{"compound": "ScInO3", "space_group": "R-3", "method": "HSE06", "computed band gap [eV]": 4.92}